Calculated properties

orthorhombic V2TeO7 (P212121) was studied in hybrid DFT (HSE06), where its calculated band gap equals 3.6 eV.

tetragonal Pb2TiO4 (P42/mbc) (against: water) was studied in G0W0 from r²SCAN, where its calculated band gap by G0W0 equals 2.94 eV.

orthorhombic SrEr2Te4 (Pnma) was studied in r²SCAN+rVV10 (remark: 4f moments left out), where its net magnetic moment equals 0.0 μB/atom.

Within DFT (r2SCAN), hexagonal Ce2Y (P6/mmm) is found to have a largest atomic moment of 1.06 μB, a magnetisation of 0.37 T, a size of the spin polarisation at Fermi level of 7 % and a lead of parallel spins over the best other order of 17.4 meV per magnetic atom.

orthorhombic La3Mg3HfTaO12 (Fddd) was studied in DFT (r2SCAN), where its density equals 6.36 g/cm³, its energy above competing phases equals 16 meV/atom and its cohesive energy equals 6.73 eV/atom.

The (211) surface of V6TcRh (I4/mmm) was studied in DFT (r2SCAN), where its surface energy equals 3.3 J/m2.

Within r²SCAN+U, triclinic Mn5Sc3Ti4O16 (P1) is found to have a volume of 12 Å³/atom.

Within DFT (r2SCAN), orthorhombic Mo2CoAs3 (Pnma) is found to have a net magnetic moment of 0.0 μB/atom.

InB3P4 (I-42m) was studied in DFT (r2SCAN), where its density equals 3.86 g/cm³, its energy above competing phases equals 324 meV/atom and its cohesive energy equals 4.45 eV/atom.

Measurements on Ti2O3 (R-3c) find a work function of 3.9 eV (single crystal, (10-12) face, UHV cleaved). Within DFT (r2SCAN), the (0001) alpha-Ti2O3 surface is found to have a work function of 3.4 eV.

Within DFT (r2SCAN), triclinic ZrZnGa22As24 (P1) is found to have a volume of 23 Å³/atom.

Within DFT (r2SCAN), triclinic Na7AgSi4O12 (P1) is found to have a density of 3.08 g/cm³, an energy above competing phases of 9 meV/atom and a cohesive energy of 5.06 eV/atom.

Within DFT (r2SCAN), the (100) surface of NaAlSe2 (Pna21) is found to have an ionization energy of 5.6 eV.

Within DFT (r2SCAN), Sr4CuTa3O12 (P21/c) is found to have a volume of 13 Å³/atom.

monoclinic CaGd4Bi4O13 (C2/m) was studied in DFT (r2SCAN), where its volume equals 19 Å³/atom.

The (111) surface of K6O(SO4)2 (Fm-3m) was studied in DFT (r2SCAN), where its ionization energy equals 3.6 eV.

When AlP (F-43m) is measured, the formation enthalpy is -0.8628 eV/atom (single crystal, 298 K). Within DFT (r2SCAN), cubic AlP (Fd-3) is found to have a formation energy of -0.4 eV/atom.

the (001) triclinic PdCu47Ge6 surface (P1) was studied in the study of adsorption in HSE06+D4 (starting from r²SCAN's structures) (remark: on one of two sides that nearly tie), where its adsorption energy of H by HSE06+D4 equals 0.25 eV and its adsorption energy of H less that of CO by HSE06+D4 equals 1.00 eV.

Within RPBE, the (111) surface of MoNi20Zn2B6 (F-43m) is found to have an adsorption energy of H by RPBE of -0.51 eV, an adsorption energy of OH by RPBE of -0.34 eV and an adsorption energy of H less that of OH by RPBE of -0.17 eV.

Within r²SCAN+U, LuBi3O6 (P-1) is found to have a volume of 17 Å³/atom.

Pb2ZnNiO6 (R3) was studied in r²SCAN+U (remark: the crystal is unstable), where its energy to give off O2 equals -0.45 eV per molecule.

cubic NiHg4 (Im-3m) was studied in r²SCAN+rVV10, where its density equals 13.06 g/cm³, its cohesive energy equals 1.59 eV/atom and its states at Fermi level equals 0.27 per eV per atom.

monoclinic Rb8WMo8Sb6TeO48 (C2) was studied in hybrid DFT (HSE06), where its calculated band gap equals 1.7 eV.

the (20-21) trigonal Fe2Co9Ru surface (P-3m1) was studied in DFT (r2SCAN), where its work function equals 5.1 eV.